| Crystal | Symmetry | Case | Functional | Energy of cleavage [J/m²] |
|---|---|---|---|---|
| monoclinic Bi₄Sb₂Se₃Te₆ | Cm, No. 8 | 2D sheet, number of layers: 2 | PET-OMAD-S+D3(BJ) (machine-learned potential) | 0.71 |